Computed values

Al7BN8 (Cm, No. 8), molybdenum interstitial, an ordered alloy | r²SCAN | dNN(Mo–N) at q = +5 1.76 Å | dNN(Mo–N) at q = +3 1.80 Å | dNN(Mo–B) at q = +2 1.95 Å | dNN(Mo–B) at q = +1 1.84 Å | dNN(Mo–B) at q = 0 1.79 Å | dNN(Mo–B) at q = -1 1.83 Å